Computed values

LDA run on Ag5Sn (Cmmm) finished: heat of formation = -0.01 eV/atom
r2SCAN run on SrLiBiTe3 (P21/m) finished: heat of formation = -1.04 eV/atom